DFT results

PBE gives monoclinic Sc₄InGaN₆ (C2/m) (-3% biaxial strain parallel to (001)) (remark: doubtful) a CBM effective mass of 0.53 m₀.
PET-MAD-S 1.6 (machine-learned potential) gives orthorhombic Sc₂AlN₃ (Immm) a polycrystalline shear modulus in the Voigt-Reuss-Hill approximation of 168.6 GPa, a Young's modulus E in the Hill approximation of 399.6 GPa, an isotropic Poisson ratio (VRH) of 0.185, a longitudinal wave velocity of the polycrystalline aggregate of 10.13 km/s, a polycrystalline transverse sound velocity of 6.299 km/s and a Debye characteristic temperature from elastic data of 948.5 K.
vdW-DF-C09 predicts that tetragonal Mg₂Ni (I4/mcm) (remark: doubtful: it includes the strain energy of another functional's geometry) has an energy per atom referenced to the P6222 structure of 6.07 meV per atom.
r2SCAN predicts that trigonal Pb₅C₃Ge₂ (P3m1) has an atomic volume of 24 Å3/atom.
rev-vdW-DF2 predicts that Sn3ZnO4 (R3m) (at 1 GPa) has a lattice constant a of 3.721 angstrom, a unit cell dimension c of 33.40 angstrom, a theoretical density of 6.040 g/cm3 and a mean nearest-neighbor separation of 2.149 angstrom.
PBE predicts that Nb2CSi (Pmmn) (at 12 GPa) has a lattice constant a of 3.062 angstrom, a lattice parameter b of 4.692 angstrom, a unit cell dimension c of 7.504 angstrom, a theoretical density of 6.960 g/cm3 and a mean nearest-neighbor separation of 2.221 angstrom.
PBE predicts that monoclinic Pd₄GeSi₃ (Pm) has an atomic volume of 15 Å3/atom.
r2SCAN gives monoclinic HgZnGa₄S₈ (C2) (pressure: 6 GPa) a CBM effective mass of 0.22 m₀.
PBE+D3(BJ) gives trigonal Bi₇AsSe₄ (P3m1) (strained +1.5% in shear between [11̄00] and [0001]) a DOS within ~0.4 eV of E_F of 0.390 states/eV per atom and a shear component of the stress tensor of 0.209 GPa.
r2SCAN gives hexagonal ScAgSn (P6̄2m) a ΔE_f of -0.5 eV atom⁻¹.
PBE gives orthorhombic MnGe₃S₂Se₂ (Imm2) (+3% biaxial strain parallel to (001)) a maximum site-projected spin moment of 4.340 Bohr magnetons, a strain-induced change in total energy of 16.02 meV per atom and a mean in-plane stress (negative in compression) of 3.911 GPa.
HSEsol gives monoclinic Sb₄SeTe₅ (Cm) a calculated lowest direct bandgap of 0.551 eV.
TPSS predicts that fluorite CdF2 (Fm-3m) (remark: doubtful: it includes the strain energy of another functional's geometry) has an energy per atom referenced to the P6222 structure of -181.3 meV per atom.
r2SCAN predicts that monoclinic LaLuAl₂O₆ (Pm) has a hole effective mass (harmonic mean over directions) of 1.702 m₀.
PBE gives monoclinic SnSi₄Ge₅ (Cm) a ΔE_f of 0.0 eV atom⁻¹.
bond-order (force field) gives tetragonal CdZnTe₂ (P4̄m2) ((110) biaxial strain, ε_∥ = +2.4%, ε_⊥ = 0) a strain-induced change in total energy of 10.71 meV per atom and a mean in-plane stress (negative in compression) of 2.201 GPa.